DFT results

Compound; Case; Theory; Remark; Result
a-InGaZnO₄ (cooling rate 3 K/ps); "O atom (bonded to 1 In and 2 Ga; 3.89 Å from the defect) at an O vacancy holding one H (charge -1; as H on metal; the missing O was bonded to 1 In, 1 Ga and 2 Zn; nearest metals Zn at 1.6 Å, Zn at 1.9 Å, Ga at 2.2 Å, In at 2.6 Å and Ga at 3.0 Å)"; HSE06 on r²SCAN geometries; "such values missed their lab check; a learned potential made the glass; metals trap two of the electrons, and in HSE06 such forms are almost never as stable as charge +1"; C_Q(¹⁷O) 4.41 MHz
amorphous SiO₂ with 4.1 Si-CH₃ groups/nm²; reaction RuO4 → RuO4 (which only trades O with the surface, and is left with no bond to it), in-plane cell area 1.45 nm²; r²SCAN+rVV10; "not checked against measurements; a product has no bond to the surface, and might desorb; may include the release of crowding strain; one patch of a glass that a learned potential made; other bonds change too; the slab may have a lower form"; energy of the adsorbed products relative to the separated reactants -0.35 eV